First-principles data

With r²SCAN+rVV10, we obtain for a freestanding sheet of WSeTe (two layers, turned 180°, Se over a hollow) (remark: doubtful) a CBM depth below vacuum of 3.4 eV.

Calculations on a freestanding sheet of SbGaSe2S (two layers, turned 180°, Se over S) with HSEsol (remark: doubtful) yield a CBM depth below vacuum of 4.8 eV.

With LDA, we obtain for a freestanding sheet of zirconium(IV) sulfide (two layers, parallel, S over a deeper S) a CBM depth below vacuum of 5.6 eV.

With HSE06@PBE, we obtain for a freestanding sheet of platinum(IV) sulfide (two layers, turned 180°, S over S) a CBM depth below vacuum of 4.5 eV.

With PBE+D3(BJ), we obtain for a sheet of InGaS2 (two layers, turned 180°, S over a hollow) (remark: doubtful) a CBM depth below vacuum of 4.9 eV.

Calculations on a freestanding sheet of ordered In0.5Ga0.5Se (two layers, turned 180°, Se over a hollow) with PBE+D3 (remark: doubtful) yield a CBM depth below vacuum of 4.4 eV.

Calculations on a sheet of SnS2 with PBEsol+D3(BJ) yield a CBM depth below vacuum of 5.6 eV.

With revPBE+D3(BJ), we obtain for a freestanding sheet of gallium(II) selenide a CBM depth below vacuum of 3.6 eV.

With LAK, we obtain for a freestanding sheet of molybdenum(IV) sulfide (two layers, parallel, S over S) a CBM depth below vacuum of 4.2 eV.

With PBE+D3(BJ), we obtain for a sheet of BiSbSeTe2 (remark: doubtful) a CBM depth below vacuum of 4.3 eV.

With rev-vdW-DF2, we obtain for a sheet of CdBr2 (two layers, parallel, Br over a deeper Br) a CBM depth below vacuum of 4.4 eV.

With HSE06@PBE, we obtain for a freestanding sheet of indium monosulfide (two layers, turned 180°, S over In) a CBM depth below vacuum of 4.5 eV.

With SCAN, we obtain for a freestanding sheet of germanium carbide (two layers, turned 180°, C over a hollow) a CBM depth below vacuum of 3.8 eV.

Calculations on a freestanding sheet of boron phosphide with HSE yield a CBM depth below vacuum of 4.1 eV.

With PBE+D3(BJ), we obtain for a freestanding sheet of indium monoselenide (two layers, parallel, Se over a hollow) a CBM depth below vacuum of 4.6 eV.

Calculations on a freestanding sheet of molybdenum ditelluride (two layers, turned 180°, Te over a hollow) with GGA-PBEsol yield a CBM depth below vacuum of 3.8 eV.

Calculations on a sheet of TiS2 (two layers, turned 180°, S over Ti) with r²SCAN (remark: doubtful) yield a CBM depth below vacuum of 5.9 eV.

With PBE+D4, we obtain for a sheet of MgCl2 (two layers, parallel, Cl over Cl) a CBM depth below vacuum of 2.3 eV.

With GGA-PBE, we obtain for a freestanding sheet of WSSe (two layers, turned 180°, S over Se) (remark: doubtful) a CBM depth below vacuum of 3.2 eV.

Calculations on a freestanding sheet of Bi2Se2Te with PBE0@PBE yield a CBM depth below vacuum of 4.3 eV.

With HSE06@PBE, we obtain for a freestanding sheet of molybdenum diselenide (two layers, turned 180°, Se over Se) a CBM depth below vacuum of 3.5 eV.

Calculations on a freestanding sheet of bismuth(III) telluride (two layers, turned 180°, Te over Bi) with LDA (remark: doubtful) yield a CBM depth below vacuum of 4.6 eV.

With LDA, we obtain for a sheet of WS2 a CBM depth below vacuum of 4.0 eV.

With PBE+D3(BJ), we obtain for a freestanding sheet of ScSbSeTe2 (two layers, turned 180°, Se over a deeper Te) (remark: doubtful) a CBM depth below vacuum of 5.3 eV.